Simulation summary

formula; system; theory; remark; harmonic wavenumber (intensity-weighted mean) [cm-1]
hydroxylated (101) face of α-cristobalite SiO2 with 4.9 OH nm⁻² present as single silanols; band of the antisymmetric C-H stretch of CH3 bonded to Ga (4 modes per cell) at the reacting site after the step O-SiMe3* + GaMe3 → O-GaMe2* + SiMe4 (earlier: SiMe3(NMe2) binds at O-H and loses NMe2 as HNMe2), A_cell = 1.6 nm²; rev-vdW-DF2; "such values missed their lab check in r2SCAN+rVV10; the product may have lower forms"; 3035